Q: What does PBEsol ΔSCF on r2SCAN geometries give for Mg on In's site next to P on In's site in zinc-blende InP [F-43m] (charge -1, atom: P with 3 In at 2.52 to 2.53 Å, 2.3 Å from the defect) (remark: such values missed their lab check, which had only other elements; one k-point can split like atoms by about 0.3 eV)?
A: The core-level P 2p binding-energy shift (relative to the perfect crystal) is -0.76 eV.